First-principles data

Q: What does transition-state theory with Eckart tunneling on r2SCAN-D4//ωB97X-D3(BJ) give for the gas-phase oxidative addition Rh(C2H4)Cp + CH4 → RhH(C2H4)(CH3)Cp (remark: the same calculation in ωB97M-V missed its lab check on rates; may be far slower at low pressure)?
A: The log10 of the bimolecular rate constant in cm³/(molecule·s) at 100 °C (high-pressure limit) is -11.3, the log10 of the bimolecular rate constant in cm³/(molecule·s) at 200 °C (high-pressure limit) is -11.6, the log10 of the bimolecular rate constant in cm³/(molecule·s) at 300 °C (high-pressure limit) is -11.8 and the log10 of the bimolecular rate constant in cm³/(molecule·s) at 400 °C (high-pressure limit) is -11.9.

Q: What does transition-state theory with Eckart tunneling on CCSD(T)//ωB97X-D3(BJ) give for the gas-phase reaction Al(CH3)3 + HOSiH2OSiH2OH → Al(OSiH2OSiH2OH)(CH3)2 + CH4 (path: proton relay through the neighboring OH; second reactant: a molecular model of a pair of neighbouring silanols; surface modeled: silica) (remark: not checked against measurements; the direct proton transfer may be lower; overstated, as the saddle lies below the reactants)?
A: The log10 of the bimolecular rate constant in cm³/(molecule·s) at 100 °C (high-pressure limit) is -12.4, the log10 of the bimolecular rate constant in cm³/(molecule·s) at 200 °C (high-pressure limit) is -13.1, the log10 of the bimolecular rate constant in cm³/(molecule·s) at 300 °C (high-pressure limit) is -13.5 and the log10 of the bimolecular rate constant in cm³/(molecule·s) at 400 °C (high-pressure limit) is -13.7.

Q: What does transition-state theory with Eckart tunneling on r2SCAN-D4//ωB97X-D3(BJ) give for the gas-phase reaction RuCp2 + C6H5OH → Ru(OC6H5)Cp + CpH (second reactant: a molecular model of a phenolic hydroxyl; surface modeled: an oxidised carbon mask, or a resist) (remark: not checked against measurements)?
A: The log10 of the bimolecular rate constant in cm³/(molecule·s) at 100 °C (high-pressure limit) is -37.8, the log10 of the bimolecular rate constant in cm³/(molecule·s) at 200 °C (high-pressure limit) is -31.8, the log10 of the bimolecular rate constant in cm³/(molecule·s) at 300 °C (high-pressure limit) is -28.6 and the log10 of the bimolecular rate constant in cm³/(molecule·s) at 400 °C (high-pressure limit) is -26.5.

Q: What does transition-state theory with Eckart tunneling on ωB97M-V//ωB97X-D3(BJ) give for the gas-phase reaction Ru(EtCp)(dmpd) + SiH(NH2)3 → RuH(dmpd) + Si(NH2)3(cyclo[C(CH2CH3)CHCHCHCH]) (second reactant: a molecular model of a hydride on nitride; surface modeled: silicon nitride; dmpd: 2,4-dimethylpentadienyl) (remark: not checked against measurements; in ωB97M-V at 300 °C it's limited by the products' separation, so only an upper bound; another of the model's groups binds in the highest saddle, which may lie too low)?
A: The log10 of the bimolecular rate constant in cm³/(molecule·s) at 100 °C (high-pressure limit) is -49.5, the log10 of the bimolecular rate constant in cm³/(molecule·s) at 200 °C (high-pressure limit) is -40.7, the log10 of the bimolecular rate constant in cm³/(molecule·s) at 300 °C (high-pressure limit) is -35.0 and the log10 of the bimolecular rate constant in cm³/(molecule·s) at 400 °C (high-pressure limit) is -31.5.